Computed values

LaNiO2 (P4/mmm), [001] axis strained uniaxially by +1.6% by optPBE-vdW -> magnetization M 0.04 μB/atom
FeMn2PtNi4 (Pmmm) by PBEsol+SOC (remark: not the ground state) -> magnetization M 1.55 μB/atom